Simulation summary

Compound  Case  Theory  Total nitrogen spin population [electrons]  Total rhodium spin population [electrons]  Total silicon spin population [electrons]
β-trisilicon tetranitride  rhodium replacing silicon (Rh_Si), charge -1, spin 1, about C1 symmetry  r²SCAN on HSE06 geometries  0.67  1.22  0.11